DFT results

cubic ReO3 (Pm-3m, #221), -1.5% uniaxial strain parallel to [110] by DFT (PBE) → mean magnitude of the group velocity on the Fermi surface 8.722 10⁵ m/s
hcp Zn (P63/mmc), +2.4% biaxial strain in the (0001) plane, other dimensions held by DFT (PBEsol) → mean magnitude of the group velocity on the Fermi surface 12.59 10⁵ m/s, polarization-averaged intraband plasma energy 9.135 eV, basal-plane Drude plasma energy ħω_p 8.177 eV, ħω_p,c 10.80 eV, ⟨ρλ⟩ (orientational average) 8.735 10⁻¹⁶ Ω m², product of resistivity and electron mean free path in the ab plane 10.17 10⁻¹⁶ Ω m²; vs measured: unstrained Zn (P63/mmc): plasma energy = 10.01 eV
NiAs-type TiAs by DFT (PBEsol) (remark: doubtful) → mean magnitude of the group velocity on the Fermi surface 2.729 10⁵ m/s
L12 TiPd3, [001] axis strained by +1.6%, remaining dimensions unchanged by DFT-LDA → mean magnitude of the group velocity on the Fermi surface 2.548 10⁵ m/s, total energy per atom referenced to zero strain 3.523 meV per atom, σ_uniaxial (tensile > 0) 5.042 GPa